Calculated properties

With r²SCAN+rVV10, we obtain for Sb4Si3GeS4 (I-42m) a formation energy from the elements of 0.2 eV/atom.